Computed values

| Formula | Symmetry | Case | Functional | Result |
|---|---|---|---|---|
| Li₃MgFe₄As₄ | #25 | (001) surface plane | r2SCAN | surface energy 0.51 J/m2 |
| Ca3WInAs5 | Cm | - | r2SCAN | formation energy -0.76 eV/atom |
| Nb₂MoTe₄ | #147 | - | r2SCAN+rVV10 | magnetic moment 0.00 μB/atom |
| CaNb₄O₆ | #123 | - | PBEsol+DMFT at 600 K | magnetic ions' share of the states at the poorer edge of the gap by DMFT, taken as 0 if there is no gap or a wide band sets it 0.00 % |
| LiBa3RuNb4O15 | Cm | - | r2SCAN | formation energy -2.84 eV/atom |
| In2C | P-3 | - | r2SCAN | density 6.27 g/cm³; cohesive energy 4.10 eV/atom; states at Fermi level 0.29 per eV per atom |
| SrSn₂Sb₂As₄ | #164 | - | r2SCAN | volume 27.3 Å³/atom |
| AgCuO₂ | #12 | double counting: following, bands: r2scan, kelvin: 600 | r2SCAN+DMFT at 600 K, paramagnetic | paramagnet's gap by DMFT 0.0 eV |